Computed values

Task: estimate the transition-state theory on HSE06-D3(BJ)//r2SCAN+rVV10 result for tricarbonyl(trimethylenemethane)ruthenium adsorbed on a full inhibitor layer of butanoic acid (bound by nPrCOOH + NH2* → C4H7O2* + NH3; 4.3 per nm²) on amorphous Si$_3$N$_4$ with 4.3×10¹⁴ cm⁻² NH$_2$ and 4.3×10¹⁴ cm⁻² NH (surface cell area 1.16 nm²) (remark: not checked against measurements; one patch of a glass that a learned potential made; the slab has a lower form; with estimated vibrations).
Answer: log10 of the first-order rate constant for molecular desorption in s⁻¹ at 150 °C 11.4 and log10 of the first-order rate constant for molecular desorption in s⁻¹ at 250 °C 12.6

Task: estimate the transition-state theory on optB88-vdW//r2SCAN+rVV10 result for tetrakis(dimethylamido)zirconium adsorbed on a full inhibitor layer of bis(dimethylamino)dimethylsilane (bound by SiMe2(NMe2)2 + H* → SiC4H12N* + C2H7N; 2.3 per nm²) on hydroxylated monoclinic ZrO2(-111), with 4.5 bridging OH per nm² (1.33 nm² cell) (remark: not checked against measurements; the reference layer relaxed to a lower form; with estimated vibrations).
Answer: log10 of the first-order rate constant for molecular desorption in s⁻¹ at 150 °C 10.6 and log10 of the first-order rate constant for molecular desorption in s⁻¹ at 250 °C 12.2

Q: What does transition-state theory on ωB97M-V//r2SCAN+rVV10 give for H2 adsorbed on a full inhibitor layer of bis(dimethylamino)dimethylsilane (bound by SiMe2(NMe2)2 + H* → SiC4H12N* + C2H7N; 0.7 per nm²) on methylated amorphous SiO2 (a model of SiOCH), with 2.8 Si-CH3 and 1.4 OH per nm² (1.45 nm² cell) (remark: r2SCAN+rVV10 missed its lab check on layers' densities and losses; one patch of a glass that a learned potential made; the slab may have a lower form)?
A: The log10 of the first-order rate constant for molecular desorption in s⁻¹ at 150 °C is 12.7, the log10 of the first-order rate constant for molecular desorption in s⁻¹ at 250 °C is 12.6, the log10 of the first-order rate constant for molecular desorption in s⁻¹ at 350 °C is 12.6 and the log10 of the first-order rate constant for molecular desorption in s⁻¹ at 450 °C is 12.5.

Q: What does transition-state theory on r2SCAN+rVV10 give for tetrakis(dimethylamido)hafnium adsorbed on a full inhibitor layer of isopropanol (bound by iPrOH → C3H7O* + ½ H2; 4.0 per nm²), less one molecule per cell, on W(110) (clean surface) (surface cell area 1.48 nm²) (remark: not checked against measurements; with estimated vibrations)?
A: The log10 of the first-order rate constant for molecular desorption in s⁻¹ at 150 °C is 11.8.

Q: What does transition-state theory on optB88-vdW//r2SCAN+rVV10 give for bis(cyclopentadienyl)ruthenium adsorbed on a full inhibitor layer of butylphosphonic acid (bound by BuPO3H2 → PC4H10O3* + ½ H2; 5.6 per nm²) on pristine (100) surface of TiN (surface cell area 1.78 nm²) (remark: not checked against measurements; its electronic state is in doubt; with estimated vibrations)?
A: The log10 of the first-order rate constant for molecular desorption in s⁻¹ at 150 °C is 10.8, the log10 of the first-order rate constant for molecular desorption in s⁻¹ at 250 °C is 11.9 and the log10 of the first-order rate constant for molecular desorption in s⁻¹ at 350 °C is 12.6.

Task: estimate the transition-state theory on rev-vdW-DF2//r2SCAN+rVV10 result for WCl5 adsorbed on a full inhibitor layer of (dimethylamino)trimethylsilane (bound by SiMe3(NMe2) + H* → SiC3H9* + C2H7N; 2.7 per nm²) on amorphous Al$_2$O$_3$ film surface with an areal OH density of 7.2/nm² (surface cell area 1.11 nm²) (remark: not checked against measurements; one patch of a glass that a learned potential made; the slab has a lower form; with estimated vibrations).
Answer: log10 of the first-order rate constant for molecular desorption in s⁻¹ at 250 °C 12.6

Q: What does transition-state theory on optB88-vdW//r2SCAN+rVV10 give for MoO2Cl2 adsorbed on a full inhibitor layer of ethanol (bound by EtOH → C2H5O* + H*; 5.1 per nm²) on bare C54 TiSi$_2$(001) surface (surface cell area 1.57 nm²) (remark: not checked against measurements; it binds more strongly between the inhibitors; rates may be too high at low temperature; the slab has a lower form; with estimated vibrations)?
A: The log10 of the first-order rate constant for molecular desorption in s⁻¹ at 250 °C is 11.3, the log10 of the first-order rate constant for molecular desorption in s⁻¹ at 400 °C is 12.5 and the log10 of the first-order rate constant for molecular desorption in s⁻¹ at 550 °C is 13.2.

Task: estimate the transition-state theory on optB88-vdW//r2SCAN+rVV10 result for acetylacetone (enol) adsorbed on H-passivated Si(100)-2×1 with each dimer atom bonded to one H (surface cell area 1.18 nm²) (remark: not checked against measurements).
Answer: log10 of the first-order rate constant for molecular desorption in s⁻¹ at 150 °C 12.1 and log10 of the first-order rate constant for molecular desorption in s⁻¹ at 250 °C 13.0

Task: estimate the transition-state theory on rev-vdW-DF2//r2SCAN+rVV10 result for HfCl4 adsorbed on a full inhibitor layer of butylphosphonic acid (bound by BuPO3H2 + OH* → PC4H10O3* + H2O; 5.6 per nm²), less one molecule per cell, on Cu2O(100) with 5.6 bridging OH per nm² (a model of copper's native oxide) (1.43 nm² cell) (remark: not checked against measurements; the adsorbed precursor has a lower state, perhaps behind a barrier; the reference layer relaxed to a lower form; with estimated vibrations).
Answer: log10 of the first-order rate constant for molecular desorption in s⁻¹ at 150 °C 12.6

Task: estimate the transition-state theory on optB88-vdW//r2SCAN+rVV10 result for H2 adsorbed on H-terminated Ru(0001) with one H atom in every fcc hollow (surface cell area 1.01 nm²) (remark: not checked against measurements).
Answer: log10 of the first-order rate constant for molecular desorption in s⁻¹ at 150 °C 11.6, log10 of the first-order rate constant for molecular desorption in s⁻¹ at 250 °C 11.5, log10 of the first-order rate constant for molecular desorption in s⁻¹ at 350 °C 11.5 and log10 of the first-order rate constant for molecular desorption in s⁻¹ at 450 °C 11.4

Q: What does transition-state theory on r2SCAN+rVV10 give for tetrakis(dimethylamido)hafnium adsorbed on a full inhibitor layer of butanethiol (bound by BuSH + OH* → C4H9S* + H2O; 5.2 per nm²), less one molecule per cell, on amorphous InGaZnO$_4$ film surface with an areal OH density of 6.9/nm² (surface cell area 1.16 nm²) (remark: not checked against measurements; one patch of a glass that a learned potential made; the slab has a lower form; with estimated vibrations)?
A: The log10 of the first-order rate constant for molecular desorption in s⁻¹ at 150 °C is 12.5.

Task: estimate the transition-state theory on ωB97M-V//r2SCAN+rVV10 result for H2 adsorbed on amorphous HfO2 with 6.7 OH per nm², carrying the product of MoOCl4 → MoOCl3* + Cl* (1.19 nm² cell) (remark: not checked against measurements; one patch of a glass that a learned potential made; the precursor's own reaction is doubtful; the reference surface relaxed to a lower form).
Answer: log10 of the first-order rate constant for molecular desorption in s⁻¹ at 150 °C 11.9, log10 of the first-order rate constant for molecular desorption in s⁻¹ at 250 °C 11.8, log10 of the first-order rate constant for molecular desorption in s⁻¹ at 350 °C 11.7 and log10 of the first-order rate constant for molecular desorption in s⁻¹ at 450 °C 11.6